Relaxed structures from a DFT study of these cases:
- C on O's site with added H near the interface of amorphous SiO2 on amorphous InGaZnO4
- C on O's site near the interface of amorphous SiO2 on amorphous InGaZnO4

They can include metastable forms and reference structures, such as a clean host or a free molecule. Learned potentials proposed many of the starting structures, and made any amorphous part.

A periodic cell (CGa20In20O149Si35Zn20, charge +2), relaxed in HSE06:
245
Lattice="11 0 0 0 11 0 0 0 26.3236" pbc="T T T"
Si 9.286 10.122 0.028
Zn 0.818 5.589 0.365
O 9.986 0.524 0.516
O 6.624 1.937 0.465
O 1.732 7.318 0.548
Zn 8.688 2.005 0.594
O 2.018 2.149 0.581
O 4.51 3.594 0.558
O 1.994 10.123 0.645
Ga 6.158 0.187 0.701
In 5.376 5.563 1.02
O 9.563 8.979 1.119
In 0.853 0.619 1.517
O 8.447 5.862 1.518
In 7.687 8.256 1.595
Zn 2.771 3.475 1.795
O 0.991 4.553 1.991
Ga 1.327 8.493 1.991
O 8.991 3.139 2.128
C 7.342 5.579 2.146
O 6.217 10.598 2.43
O 4.165 5.382 2.681
Ga 10.643 3.502 2.802
Zn 4.708 9.385 2.822
O 2.97 8.461 2.868
O 0.253 7.324 2.99
O 0.78 10.069 3.006
O 0.393 1.855 3.111
O 5.857 2.693 3.24
O 3.637 10.994 3.345
O 7.329 5.294 3.357
Zn 7.747 2.636 3.51
O 8.11 8.579 3.58
O 3.111 3.023 3.665
Ga 4.708 4.007 3.774
Zn 3.767 6.945 3.842
Zn 0.942 5.732 3.858
Zn 7.607 10.362 3.959
Ga 2.293 10.057 4.12
In 5.184 0.994 4.164
O 8.545 0.998 4.276
O 10.503 4.408 4.435
O 5.231 8.143 4.37
In 10.017 8.079 4.463
In 10.629 0.691 4.689
O 2.462 6.095 4.975
Zn 6.921 7.587 5.046
Ga 2.592 2.198 5.227
O 1.709 0.583 5.345
In 8.623 4.884 5.351
O 6.303 10.76 5.371
O 7.382 3.262 5.546
O 4.859 4.66 5.477
O 8.595 6.869 5.499
O 10.301 9.828 5.475
O 2.615 9.082 5.641
O 4.275 1.809 5.885
O 0.189 7.095 6.033
Zn 5.066 9.268 6.073
O 10.171 1.903 6.341
In 8.021 1.345 6.425
O 1.957 3.557 6.374
Ga 3.237 5.007 6.38
Ga 1.917 7.556 6.45
Zn 10.991 3.654 6.557
Ga 5.775 3.656 6.779
O 6.369 8.022 7.037
O 9.569 4.868 7.263
In 2.111 10.486 7.28
O 3.064 6.477 7.427
Zn 10.127 9.805 7.41
Ga 10.189 6.661 7.539
O 6.195 1.934 7.557
O 4.289 10.18 7.588
O 8.283 10.634 7.563
Ga 4.582 1.011 7.687
O 6.71 5.007 7.696
O 4.085 3.937 7.902
Ga 7.623 8.976 7.977
O 2.797 1.295 8.149
O 9.29 8.141 8.129
O 1.598 8.623 8.129
Zn 10.386 1.609 8.431
Ga 2.446 3.049 8.444
O 0.352 10.954 8.352
O 8.549 2.311 8.458
Zn 5.851 6.712 8.496
O 0.585 3.26 8.741
Ga 8.013 4.1 8.677
O 0.496 6.141 8.776
Ga 6.877 1.548 9.41
In 2.385 7.039 9.391
O 4.431 7.701 9.511
O 5.117 0.764 9.622
Ga 10.852 4.697 9.699
O 6.94 9.166 9.675
In 4.837 9.669 9.813
O 6.67 3.364 9.93
Zn 4.872 4.126 9.864
O 9.027 4.991 9.927
Zn 0.937 9.677 9.978
O 3.156 3.056 10.23
O 6.372 6.199 10.463
O 3.57 5.6 10.561
O 2.905 10.186 10.716
O 7.715 0.786 10.845
O 10.359 10.465 10.816
In 3.158 1.175 11.022
In 8.417 9.778 10.996
O 1.441 8.048 11.076
O 0.597 5.014 11.344
Ga 8.007 5.894 11.261
O 9.817 2.578 11.439
Ga 4.84 6.773 11.351
Zn 2.431 4.334 11.523
O 9.05 7.331 11.696
Ga 10.632 0.97 11.885
In 7.793 2.674 11.874
O 1.324 1.671 11.998
O 4.802 8.554 12.047
O 5.758 2.53 12.336
In 0.196 6.953 12.365
Zn 10.626 3.887 12.648
O 7.648 4.665 12.582
In 2.743 8.961 12.749
O 7.638 9.528 12.886
O 3.651 1.167 13.064
O 4.617 5.757 13.077
O 9.965 0.074 13.409
O 2.513 4.21 13.447
O 2.247 6.901 13.376
Si 5.163 1.572 13.534
Zn 8.575 7.928 13.577
Ga 5.801 9.228 13.551
O 5.966 0.164 13.667
O 10.291 5.544 13.662
O 10.473 8.428 13.705
O 1.415 10.196 13.737
Zn 7.941 0.218 13.894
In 6.005 4.26 13.901
Si 3.166 5.66 13.899
In 1.965 2.11 14.01
O 8.275 2.122 14.025
Si 10.889 9.923 14.149
O 10.904 2.708 14.158
O 6.684 7.77 14.388
O 4.121 9.232 14.514
O 5.173 2.574 14.769
Si 9.515 2.58 14.994
Si 9.798 5.487 15.201
O 8.693 6.681 15.407
O 9.129 4.059 15.534
O 6.406 5.324 15.531
O 3.45 5.653 15.484
Si 7.04 6.756 15.617
O 10.407 10.069 15.705
O 2.174 2.035 15.968
Si 4.087 9.694 16.086
O 9.756 1.577 16.23
O 0.064 5.707 16.154
O 5.42 10.586 16.287
O 2.779 10.527 16.497
O 7.929 10.804 16.452
Si 9.54 0.035 16.662
Si 3.612 5.103 17.006
O 6.672 7.426 17.031
Si 2.505 1.009 17.13
O 4.417 3.728 17.052
O 4.235 8.453 17.092
Si 6.54 0.18 17.261
O 6.331 1.773 17.442
O 2.115 4.931 17.622
Si 0.608 5.511 17.646
Si 4.973 2.525 17.945
Si 5.276 7.483 17.853
O 3.807 1.412 18.022
O 4.478 6.095 17.951
O 1.281 0.947 18.177
O 9.946 10.774 18.191
O 0.623 6.993 18.295
O 10.607 4.57 18.515
O 6.503 10.49 18.725
Si 10.956 0.728 19.032
O 10.104 2.079 19.274
O 5.748 8.026 19.31
O 5.322 3.12 19.42
O 2.651 8.058 19.648
Si 1.176 7.396 19.736
Si 10.33 3.584 19.762
Si 5.915 9.539 19.882
O 0.359 0.086 20.449
O 0.195 8.461 20.444
O 4.412 9.907 20.381
O 3.104 4.127 20.463
O 0.62 3.549 20.728
Si 4.677 3.871 20.667
O 9.057 4.056 20.681
O 1.275 6.078 20.66
O 5.332 5.336 20.939
Si 3.376 8.789 20.901
Si 1.732 4.617 21.121
O 6.818 9.629 21.213
Si 0.663 9.76 21.292
O 2.219 9.572 21.717
O 4.06 7.614 21.814
O 4.861 2.976 22.006
Si 5.026 6.367 22.138
Si 8.726 3.957 22.252
O 6.08 0.765 22.606
O 7.421 3.075 22.587
O 6.444 6.939 22.627
O 1.866 4.694 22.735
O 10.852 9.839 22.666
Si 6.781 10.315 22.688
Si 6.016 2.328 22.913
O 8.914 8.049 22.893
O 10.036 3.408 23.035
O 8.533 5.412 22.976
O 8.339 10.604 23.062
Si 7.9 6.869 23.273
O 4.346 5.477 23.36
Si 9.471 9.509 23.367
O 6.076 9.399 23.802
Si 2.947 4.862 23.89
O 5.583 2.511 24.478
Si 10.409 3.396 24.592
O 2.944 3.434 24.688
O 0.6 2.335 24.781
O 2.75 0.66 24.933
O 7.726 6.911 24.911
O 9.81 9.56 24.945
O 2.426 6.012 24.954
O 2.986 8.829 25.012
Si 2.136 2.144 25.274
O 10.653 4.906 25.31
O 9.017 3.09 25.382
In 6.175 8.462 25.556
In 8.526 5.168 25.741
Si 2.922 7.37 25.731
Si 3.098 10.292 25.781
O 6.596 4.488 25.889
Si 5.769 3.088 25.965
O 4.469 7.11 26.224
O 7.668 10.428 26.24
O 4.663 10.343 26.318

A periodic cell (CGa20In20O149Si35Zn20, charge +1, net moment 1 μB), relaxed in HSE06:
245
Lattice="11 0 0 0 11 0 0 0 26.3236" pbc="T T T"
C 4.914 7.258 0.033
Si 9.279 9.914 0.027
O 4.604 2.974 0.055
O 7.608 9.695 0.149
O 9.75 0.39 0.226
O 6.955 1.657 0.357
In 4.868 5.135 0.393
O 1.183 7.781 0.511
O 3.779 7.861 0.517
Zn 9.012 2.042 0.559
Zn 0.234 5.941 0.649
Ga 6.329 10.974 0.667
O 2.286 2.864 1.015
O 9.238 6.003 1.004
O 2.842 10.801 1.053
O 9.888 9.005 1.243
O 8.902 3.156 2.132
In 8.725 7.507 2.127
Ga 0.649 8.734 2.114
In 1.953 1.221 2.305
O 0.7 4.908 2.276
Zn 4.03 9.617 2.329
O 4.216 5.238 2.449
O 5.785 10.605 2.351
Zn 2.529 4.196 2.572
Ga 10.456 3.651 2.9
O 2.404 8.507 2.947
O 5.831 2.771 3.109
O 0.636 10.386 3.078
O 10.645 7.512 3.23
O 0.302 2.072 3.28
Zn 7.693 2.413 3.391
O 3.355 -0.001 3.6
O 2.967 2.625 3.663
Ga 5.415 4.48 3.686
Zn 3.519 7.04 3.719
O 7.921 8.499 3.674
Zn 7.12 10.244 3.782
O 6.887 5.566 3.905
In 4.924 1.222 4.109
O 8.386 0.744 4.153
Zn 0.483 5.945 4.151
O 4.945 8.152 4.329
Ga 2.017 9.938 4.282
In 10.468 0.653 4.59
O 10.116 4.488 4.561
O 2.34 5.799 4.592
Zn 6.588 7.3 4.899
In 9.645 8.222 4.97
O 6.038 10.875 5.28
Ga 2.441 2.169 5.356
O 4.667 4.555 5.398
O 1.541 0.576 5.494
O 7.116 3.062 5.53
In 8.163 4.873 5.467
O 10.479 9.861 5.705
O 2.43 9.011 5.772
O 8.389 6.893 5.871
O 4.164 1.879 6.005
Zn 4.885 9.267 5.973
O 0.07 6.963 6.064
Ga 3.029 5.001 6.163
In 7.784 1.198 6.326
O 9.939 1.829 6.277
Zn 10.725 3.609 6.347
O 1.743 3.566 6.373
Ga 5.487 3.478 6.726
Ga 1.656 7.634 6.678
O 6.121 7.943 7.001
O 9.346 4.749 7.292
O 2.813 6.391 7.321
In 1.913 10.512 7.343
O 8.089 10.463 7.394
Ga 9.908 6.552 7.539
O 6.047 1.807 7.633
O 6.547 4.869 7.584
Zn 9.952 9.867 7.614
O 4.126 10.125 7.586
Ga 4.432 0.932 7.738
O 3.921 3.939 7.896
Ga 7.439 8.825 7.91
O 2.663 1.285 8.209
O 9.161 8.112 8.191
O 1.449 8.629 8.27
Zn 10.251 1.658 8.36
Ga 2.302 3.062 8.431
Zn 5.659 6.575 8.381
O 8.393 2.212 8.452
O 0.213 10.995 8.482
Ga 7.866 4.004 8.616
O 0.46 3.227 8.769
O 0.303 6.126 8.761
Ga 6.729 1.495 9.415
In 2.234 6.921 9.414
O 4.276 7.598 9.45
O 6.806 9.133 9.623
O 4.954 0.679 9.698
Ga 10.707 4.655 9.677
Zn 4.736 4.053 9.823
In 4.695 9.57 9.765
O 6.538 3.318 9.919
O 8.878 4.9 9.9
Zn 0.828 9.629 10.059
O 3.037 3.013 10.23
O 6.27 6.149 10.395
O 3.434 5.538 10.562
O 2.781 10.11 10.739
O 7.598 0.741 10.832
In 8.278 9.741 10.944
O 10.241 10.366 10.899
In 3.063 1.114 10.986
O 1.345 7.97 11.09
Ga 7.895 5.837 11.215
O 0.48 4.976 11.32
Ga 4.746 6.707 11.29
O 9.73 2.513 11.451
Zn 2.298 4.253 11.52
O 8.966 7.246 11.689
In 7.712 2.632 11.843
Ga 10.544 0.91 11.904
O 1.24 1.602 12.005
O 4.74 8.494 11.979
O 5.683 2.514 12.324
In 0.105 6.907 12.37
Zn 10.527 3.852 12.632
O 7.586 4.621 12.561
In 2.676 8.911 12.71
O 7.583 9.499 12.866
O 3.575 1.129 13.039
O 4.561 5.701 13.021
O 2.451 4.164 13.443
O 2.193 6.859 13.357
O 9.906 0.054 13.472
Si 5.089 1.527 13.497
Zn 8.509 7.893 13.533
Ga 5.755 9.185 13.466
O 5.916 0.134 13.595
O 10.304 5.5 13.707
O 10.4 8.397 13.721
O 1.362 10.142 13.724
Zn 7.884 0.193 13.942
In 5.934 4.201 13.865
Si 3.118 5.618 13.85
In 1.901 2.057 14.015
O 8.223 2.123 14.048
O 10.857 2.698 14.142
Si 10.844 9.885 14.164
O 6.611 7.702 14.317
O 4.085 9.211 14.435
O 5.096 2.511 14.747
Si 9.479 2.583 14.993
Si 9.785 5.487 15.235
O 3.448 5.639 15.427
O 8.648 6.66 15.363
O 6.38 5.263 15.485
Si 6.997 6.703 15.547
O 9.131 4.056 15.575
O 10.447 10.057 15.745
O 2.037 1.968 15.995
Si 4.08 9.676 16.002
O 9.774 1.6 16.237
O 0.002 5.784 16.238
O 5.416 10.572 16.181
O 7.943 10.848 16.265
O 2.787 10.505 16.444
Si 9.548 0.058 16.631
Si 3.619 5.076 16.935
O 4.429 3.708 16.971
O 6.652 7.383 16.959
O 4.235 8.429 16.991
Si 6.557 0.188 17.11
Si 2.47 0.95 17.133
O 6.311 1.761 17.368
O 2.131 4.85 17.539
Si 0.665 5.505 17.669
Si 5.258 7.465 17.774
Si 4.96 2.518 17.89
O 4.448 6.086 17.89
O 3.785 1.413 17.98
O 1.312 0.743 18.245
O 9.85 10.834 18.189
O 0.817 6.95 18.381
O 6.657 10.44 18.524
O 10.709 4.544 18.556
Si 10.959 0.621 19.088
O 5.757 8.034 19.206
O 5.323 3.161 19.337
O 10.316 2.063 19.421
O 2.848 8.246 19.559
Si 6.09 9.537 19.716
Si 10.551 3.589 19.839
Si 1.529 7.329 19.762
O 4.658 10.073 20.277
O 1.992 5.982 20.518
O 0.222 10.827 20.464
Si 4.894 3.879 20.697
O 0.514 8.202 20.665
O 0.848 3.65 20.781
O 9.333 4.102 20.796
O 5.136 5.485 20.756
Si 3.573 9.006 20.801
O 7.141 9.547 20.925
O 3.328 3.685 20.988
Si 2.033 4.577 21.291
Si 0.813 9.636 21.367
O 2.41 9.783 21.61
O 4.277 7.871 21.73
O 5.715 3.241 21.916
Si 5.119 6.527 21.984
O 6.46 0.729 22.195
O 6.665 6.851 22.291
Si 9.161 3.876 22.38
Si 7.112 10.263 22.381
Si 6.605 2.218 22.746
O 8.14 2.684 22.679
O 9.108 7.851 22.779
O 0.118 9.604 22.815
O 1.996 4.965 22.879
O 8.651 10.45 22.869
O 10.544 3.582 23.137
O 8.575 5.232 23.108
Si 7.995 6.76 23.161
O 4.448 5.838 23.324
Si 9.649 9.284 23.354
O 6.323 9.398 23.451
Si 2.994 5.543 23.991
O 6.109 2.278 24.282
Si 10.898 3.714 24.717
O 2.476 6.914 24.699
O 7.652 6.874 24.755
O 1.225 2.898 25.036
O 9.702 9.204 24.963
O 3.094 1.294 25.209
O 3.169 4.449 25.211
O 10.895 5.28 25.2
In 6.209 8.484 25.187
O 2.6 9.529 25.176
O 9.501 3.25 25.471
In 8.587 5.155 25.594
Si 6.107 2.744 25.804
Si 2.733 2.828 25.765
Si 2.436 8.056 25.83
Si 3.364 10.835 25.843
O 4.965 10.466 25.864
O 6.738 4.239 26.042

A periodic cell (CGa20In20O149Si35Zn20), relaxed in HSE06:
245
Lattice="11 0 0 0 11 0 0 0 26.3236" pbc="T T T"
In 8.842 4.701 0.117
Si 9.567 10.218 0.253
O 6.713 1.712 0.419
O 7.907 10.101 0.357
O 4.63 3.612 0.473
O 1.458 7.519 0.514
Zn 8.788 1.861 0.646
O 2.075 2.485 0.714
In 5.409 5.691 0.663
Zn 0.454 5.842 0.714
Ga 6.319 10.971 0.713
O 2.182 10.45 0.819
O 10.102 0.576 0.867
O 10.16 8.964 1.101
O 9.617 6.067 1.348
In 8.429 7.762 1.438
Zn 2.975 3.838 1.942
O 9.03 3.295 2.021
Ga 0.933 8.704 1.954
In 1.802 1 2.178
O 1.073 4.705 2.24
O 4.313 5.39 2.511
O 5.963 10.643 2.45
Zn 4.494 9.386 2.745
O 2.724 8.471 2.83
Ga 10.661 3.624 2.853
O 5.941 2.777 3.13
O 0.732 10.277 3.108
O 0.171 7.512 3.2
O 0.387 2.033 3.339
O 8.12 8.546 3.347
O 3.075 2.522 3.421
Zn 7.819 2.574 3.41
O 3.447 10.951 3.388
Ga 5.469 4.463 3.689
Zn 3.615 6.931 3.671
O 6.975 5.497 3.759
Zn 7.423 10.293 3.77
Zn 0.786 5.858 3.946
In 5.007 1.165 4.008
O 8.497 0.895 4.122
O 5.101 8.161 4.237
Ga 2.181 9.861 4.187
O 10.283 4.512 4.479
Zn 6.825 7.357 4.476
In 10.567 0.607 4.607
In 9.851 8.102 4.63
O 2.42 6.115 4.943
Ga 2.495 2.165 5.143
O 6.197 10.857 5.229
O 1.651 0.529 5.409
O 4.726 4.533 5.387
In 8.33 4.988 5.35
O 7.279 3.17 5.536
O 8.398 7.016 5.614
O 10.282 9.823 5.587
O 2.552 8.988 5.713
O 4.192 1.822 5.869
Zn 5.117 9.257 5.977
O 0.107 7.017 6.098
O 1.82 3.531 6.245
In 7.88 1.228 6.291
O 10.036 1.846 6.268
Zn 10.804 3.641 6.294
Ga 3.138 4.942 6.282
Ga 1.84 7.481 6.489
Ga 5.644 3.535 6.692
O 6.177 7.984 7.077
O 9.405 4.842 7.238
In 2.007 10.455 7.264
O 2.93 6.342 7.448
O 6.106 1.852 7.546
Zn 10 9.811 7.492
O 4.237 10.149 7.527
O 8.132 10.563 7.516
Ga 4.481 0.976 7.619
O 6.57 4.916 7.638
Ga 10.066 6.613 7.577
O 3.967 3.865 7.85
Ga 7.509 8.873 7.913
O 2.72 1.241 8.175
O 9.197 8.111 8.197
O 1.553 8.593 8.186
Zn 10.315 1.621 8.291
O 8.462 2.257 8.422
Ga 2.35 3.001 8.414
Zn 5.719 6.639 8.424
O 0.269 10.944 8.379
Ga 7.948 4.053 8.57
O 0.517 3.224 8.723
O 0.367 6.122 8.834
Ga 6.808 1.508 9.347
In 2.296 6.964 9.404
O 4.334 7.651 9.529
O 5.033 0.726 9.631
O 6.854 9.14 9.636
Ga 10.778 4.625 9.697
In 4.754 9.632 9.677
Zn 4.793 4.072 9.786
O 6.595 3.326 9.892
O 8.943 4.887 9.907
Zn 0.897 9.629 9.961
O 3.087 3.015 10.213
O 6.323 6.18 10.421
O 3.521 5.544 10.561
O 2.862 10.134 10.73
O 7.662 0.775 10.805
O 10.319 10.39 10.844
In 8.351 9.77 10.886
In 3.16 1.129 10.993
O 1.393 8.003 11.095
Ga 7.955 5.857 11.203
O 0.546 4.955 11.343
Ga 4.795 6.746 11.313
O 9.794 2.527 11.452
Zn 2.385 4.276 11.518
O 9.026 7.258 11.678
In 7.755 2.687 11.77
Ga 10.62 0.919 11.865
O 1.314 1.602 12.014
O 4.756 8.492 12.087
O 5.751 2.521 12.343
In 0.15 6.906 12.354
O 7.625 4.646 12.554
Zn 10.584 3.843 12.657
In 2.713 8.928 12.725
O 7.598 9.512 12.796
O 3.645 1.157 13.062
O 4.602 5.722 13.063
O 9.966 0.052 13.421
O 2.223 6.868 13.377
Si 5.157 1.56 13.534
O 2.497 4.181 13.451
Zn 8.537 7.927 13.507
Ga 5.779 9.218 13.527
O 5.967 0.153 13.658
Zn 7.945 0.231 13.728
O 10.271 5.506 13.675
O 10.426 8.393 13.705
O 1.399 10.126 13.786
In 6.002 4.242 13.883
Si 3.155 5.635 13.882
In 1.959 2.082 14.019
O 8.272 2.115 14.013
O 10.905 2.688 14.176
Si 10.86 9.88 14.164
O 6.719 7.808 14.411
O 4.128 9.272 14.542
O 5.171 2.56 14.773
Si 9.505 2.553 14.993
Si 9.793 5.463 15.216
O 8.698 6.655 15.447
O 6.391 5.345 15.498
O 3.454 5.659 15.47
O 9.131 4.032 15.556
Si 7.053 6.761 15.621
O 10.361 10.029 15.717
O 2.19 2.071 15.992
Si 4.115 9.764 16.099
O 9.759 1.553 16.232
O 0.077 5.694 16.15
O 5.425 10.689 16.302
O 2.818 10.595 16.554
O 7.929 10.807 16.584
Si 9.541 0.021 16.692
Si 3.638 5.13 16.991
O 6.677 7.421 17.044
O 4.491 3.785 17.051
O 4.272 8.531 17.117
Si 2.544 1.08 17.18
Si 6.533 0.243 17.314
O 6.363 1.841 17.525
O 2.148 4.901 17.603
Si 0.652 5.505 17.63
O 4.458 6.154 17.945
Si 5.285 7.527 17.863
Si 5.018 2.624 18.011
O 3.831 1.526 18.086
O 1.338 0.989 18.249
O 10.023 10.773 18.204
O 0.725 6.994 18.264
O 10.656 4.573 18.508
O 6.413 10.554 18.77
Si 10.995 0.739 19.07
O 10.133 2.088 19.292
O 5.751 8.063 19.325
O 5.374 3.307 19.454
Si 1.195 7.389 19.739
Si 10.427 3.588 19.768
O 2.7 7.993 19.768
Si 5.884 9.569 19.918
O 0.195 8.484 20.361
O 0.351 0.092 20.503
O 3.226 4.395 20.492
O 4.388 9.914 20.464
O 0.788 3.504 20.637
Si 4.778 4.059 20.736
O 9.209 4.105 20.715
O 1.17 6.076 20.67
Si 3.368 8.793 21.012
Si 1.777 4.661 21.12
O 5.49 5.49 21.126
O 6.849 9.672 21.206
Si 0.599 9.73 21.313
O 2.15 9.535 21.778
O 4.922 3.132 22.048
O 4.136 7.701 21.961
Si 8.847 4.075 22.288
O 6.216 0.966 22.4
Si 5.056 6.437 22.36
O 7.5 3.254 22.59
O 10.692 9.702 22.62
Si 6.742 10.464 22.631
O 1.852 4.697 22.72
O 8.61 5.591 22.829
Si 6.117 2.476 22.908
O 10.124 3.513 23.092
O 6.378 6.984 23.162
O 8.265 10.637 23.173
O 4.274 5.546 23.477
O 8.766 8.122 23.495
Si 7.927 6.777 23.623
Si 9.425 9.607 23.573
O 5.781 9.737 23.67
Si 2.791 5.07 23.951
O 5.738 2.584 24.482
Si 10.53 3.321 24.648
O 0.741 2.254 24.734
O 2.173 6.388 24.684
O 2.864 3.734 24.854
O 2.764 9.106 25.032
O 9.967 9.945 25.038
O 3.003 0.938 25.112
O 7.863 6.419 25.246
In 5.688 8.493 25.214
Si 2.202 2.349 25.429
O 9.154 2.851 25.375
O 10.835 4.706 25.468
Si 2.596 7.598 25.683
Si 3.14 10.488 25.859
Si 5.92 2.983 26.043
O 6.902 4.237 26.238
C 6.994 7.106 26.227
O 4.106 7.274 26.19
O 4.764 10.242 26.256

A periodic cell (CGa20In20O149Si35Zn20), relaxed in HSE06:
245
Lattice="11 0 0 0 11 0 0 0 26.3236" pbc="T T T"
Si 9.35 10.118 0.146
O 4.032 7.223 0.286
O 7.735 10.268 0.295
O 4.452 10.412 0.259
O 6.595 1.855 0.418
Zn 0.412 5.686 0.424
O 1.343 7.435 0.499
O 9.987 0.562 0.565
Zn 8.657 2.026 0.58
O 1.865 2.348 0.561
O 4.504 3.667 0.586
Ga 6.146 0.104 0.715
O 1.835 10.275 0.688
In 5.304 5.769 1.002
O 9.582 5.849 1.005
O 9.976 8.998 1.148
In 0.838 0.816 1.617
Zn 2.711 3.704 1.777
Ga 0.836 8.628 1.909
In 8.724 7.468 1.952
O 8.878 3.168 2.138
O 0.926 4.663 2.115
Zn 4.123 9.647 2.168
C 6.993 6.057 2.483
O 5.914 10.652 2.471
O 4.003 5.382 2.666
Ga 10.508 3.639 2.808
O 2.601 8.54 2.826
O 10.866 7.429 3.103
O 0.538 10.225 3.099
O 0.294 2.013 3.201
O 3.326 0.108 3.265
O 5.781 2.675 3.252
Zn 7.661 2.594 3.497
O 6.932 5.391 3.516
O 3.063 3.028 3.627
Ga 4.658 4.034 3.723
Zn 3.635 7.05 3.71
O 8.192 8.675 3.679
Zn 0.813 5.846 3.789
Zn 7.375 10.349 3.777
In 5.001 0.947 4.062
Ga 2.117 10.026 4.097
O 8.45 0.928 4.234
O 5.075 8.125 4.418
O 10.293 4.518 4.474
In 10.531 0.685 4.662
In 9.906 8.196 4.805
O 2.324 6.201 4.947
Zn 6.809 7.653 4.944
Ga 2.502 2.22 5.162
O 6.202 10.814 5.35
O 1.607 0.633 5.375
O 7.269 3.238 5.548
O 4.74 4.65 5.463
In 8.41 4.93 5.469
O 8.416 6.91 5.615
O 2.463 9.113 5.653
O 10.412 9.912 5.735
O 4.184 1.807 5.855
Zn 4.959 9.264 6.011
O 0.092 7.082 6.173
In 7.865 1.26 6.341
O 10.037 1.934 6.306
O 1.854 3.581 6.332
Zn 10.87 3.697 6.348
Ga 3.111 5.035 6.291
Ga 1.84 7.571 6.457
Ga 5.646 3.613 6.74
O 6.247 8.023 7.072
In 1.955 10.523 7.243
O 9.486 4.865 7.322
O 2.939 6.444 7.43
Ga 4.49 0.987 7.62
O 6.099 1.908 7.552
Zn 10.015 9.875 7.623
O 4.195 10.161 7.56
O 8.147 10.629 7.613
O 6.633 4.96 7.669
Ga 10.101 6.649 7.669
O 3.999 3.931 7.895
Ga 7.511 8.948 7.981
O 2.733 1.283 8.161
O 9.194 8.149 8.219
O 1.555 8.654 8.198
Zn 10.323 1.686 8.335
O 8.458 2.282 8.447
Ga 2.38 3.043 8.422
O 0.295 0.029 8.452
Zn 5.784 6.669 8.457
Ga 7.949 4.066 8.656
O 0.545 3.258 8.762
O 0.399 6.164 8.905
Ga 6.816 1.514 9.371
In 2.332 7.013 9.402
O 4.378 7.658 9.516
O 5.049 0.736 9.619
Ga 10.803 4.645 9.733
O 6.852 9.142 9.696
In 4.751 9.646 9.712
Zn 4.806 4.088 9.821
O 6.604 3.332 9.931
O 8.969 4.905 9.957
Zn 0.937 9.653 9.995
O 3.106 3.029 10.234
O 6.346 6.174 10.452
O 3.528 5.57 10.577
O 2.883 10.146 10.743
O 7.666 0.766 10.824
O 10.329 10.37 10.867
In 3.155 1.143 11.005
In 8.358 9.765 10.955
O 1.434 8.008 11.121
Ga 7.967 5.848 11.263
Ga 4.814 6.739 11.334
O 0.57 4.95 11.377
O 9.797 2.513 11.466
Zn 2.412 4.291 11.546
O 9.036 7.258 11.708
In 7.766 2.652 11.831
Ga 10.625 0.906 11.882
O 1.316 1.601 12.021
O 4.78 8.488 12.079
O 5.756 2.496 12.37
In 0.179 6.895 12.368
O 7.625 4.621 12.591
Zn 10.604 3.822 12.669
In 2.74 8.907 12.755
O 7.627 9.496 12.867
O 3.648 1.129 13.068
O 4.614 5.706 13.085
O 9.972 0.035 13.435
O 2.24 6.849 13.407
O 2.517 4.162 13.479
Ga 5.809 9.178 13.542
Si 5.156 1.53 13.553
Zn 8.569 7.894 13.557
O 5.967 0.127 13.685
O 10.278 5.487 13.676
O 10.461 8.376 13.708
O 1.418 10.129 13.766
Zn 7.946 0.2 13.852
In 5.994 4.216 13.914
Si 3.172 5.617 13.917
In 1.967 2.054 14.033
O 8.283 2.095 14.049
O 10.916 2.665 14.183
Si 10.886 9.867 14.159
O 6.723 7.742 14.412
O 4.165 9.179 14.539
O 5.151 2.531 14.792
Si 9.529 2.529 15.019
Si 9.82 5.442 15.223
O 8.716 6.629 15.445
O 6.421 5.292 15.538
O 3.488 5.633 15.501
O 9.171 4.009 15.584
Si 7.07 6.717 15.638
O 10.402 9.995 15.714
O 2.135 1.969 16.008
O 0.109 5.7 16.139
Si 4.151 9.657 16.1
O 9.786 1.509 16.24
O 5.464 10.569 16.322
O 2.837 10.486 16.472
O 7.951 10.768 16.522
Si 9.564 10.972 16.685
Si 3.652 5.112 17.032
Si 2.55 0.942 17.144
O 4.428 3.719 17.079
O 6.721 7.389 17.058
O 4.295 8.434 17.129
Si 6.567 0.175 17.311
O 6.361 1.773 17.47
O 2.152 4.982 17.643
Si 0.633 5.53 17.643
Si 5.339 7.476 17.9
O 3.851 1.388 18.014
Si 4.998 2.522 17.975
O 4.537 6.086 17.98
O 1.396 0.745 18.244
O 10.009 10.673 18.196
O 0.593 7.013 18.295
O 10.645 4.548 18.47
O 6.521 10.512 18.786
Si 0.025 0.619 19.04
O 10.249 2.018 19.118
O 5.815 8.044 19.346
O 5.326 3.119 19.45
Si 10.371 3.505 19.673
Si 1.154 7.395 19.746
O 2.629 8.056 19.653
Si 5.918 9.563 19.944
O 4.383 9.904 20.341
O 3.089 4.101 20.428
O 0.315 0.049 20.512
O 9.002 3.808 20.483
O 0.191 8.443 20.504
O 1.26 6.047 20.61
O 0.609 3.534 20.704
Si 4.656 3.864 20.7
Si 3.371 8.784 20.901
O 5.298 5.33 20.985
Si 1.725 4.6 21.107
O 6.745 9.703 21.31
Si 0.662 9.735 21.37
O 2.231 9.572 21.731
O 4.076 7.629 21.803
O 4.807 2.951 22.025
Si 8.704 3.962 22.058
Si 5.029 6.379 22.188
O 8.636 5.55 22.339
O 7.345 3.237 22.541
O 6.451 6.963 22.644
O 1.876 4.723 22.701
O 6.128 0.847 22.757
O 8.886 8.151 22.79
O 10.913 9.811 22.778
Si 6.846 10.396 22.795
O 9.947 3.378 22.908
Si 6.004 2.426 22.971
O 8.44 10.722 22.972
Si 8.006 6.83 23.065
O 4.319 5.524 23.404
Si 9.46 9.551 23.384
Si 2.87 4.987 23.926
O 6.328 9.501 24.011
Si 10.436 3.302 24.441
O 5.603 2.728 24.514
O 0.621 2.208 24.565
O 2.871 3.564 24.732
O 8.017 6.641 24.665
O 2.327 6.202 24.86
O 2.789 0.774 25.001
O 9.65 9.56 24.989
O 10.815 4.748 25.08
O 2.802 8.938 25.083
Si 2.084 2.239 25.264
O 9.075 2.962 25.293
In 6.592 8.2 25.632
In 8.662 5.03 25.744
Si 2.659 7.473 25.829
Si 2.968 10.379 25.838
Si 5.788 3.147 26.065
O 6.728 4.468 26.169
